First-principles data

formula, symmetry, theory, remark, heat of formation [eV/atom]
monoclinic Al3In2BN6, "Cm, #8", r²SCAN, doubtful: it includes the strain energy of another functional's geometry, -0.76
hexagonal AlYN2, "P-6m2, #187", SevenNet-l3i5+D3(BJ) (machine-learned potential), -, -1.14